bare Ge(100), with buckled dimers (p(2×2)), recoil ejection of Ge from the surface, kick along the outward normal to the Ge atom, which has 3 Ge-Ge bonds to the surface and is outermost, 1.28 nm² cell at 0 K, one trajectory after a recoil of 6.674 eV | r2SCAN molecular dynamics | greatest force pulling the Ge back: 3.11 eV/Å | rise of the Ge at the greatest force: 1.02 Å | angle of its flight from the normal (as the Ge comes clear): 43 degrees | kinetic energy of its lateral motion (as the Ge comes clear): 0.38 eV | kinetic energy of the slab (as the Ge comes clear): 0.24 eV | largest displacement in the slab (as the Ge comes clear): 1.11 Å